Simulation summary

[OFR2] Nb3CN2 in P-6m2, P substituting for N (site 2 of 3), 1 in 16: mean density of states in a window of roughly ±0.4 eV centred on E_F = 0.428 states/eV per atom